Simulation summary

* MgCuAs [P4/nmm]: HSEsol theoretical electronic band gap 0.23 eV
* C4H2P2OCl4 [P-421m]: r²SCAN+D4 mass density 1.78 g/cc, formation energy ΔE_cp relative to the most competing phases 286 meV/atom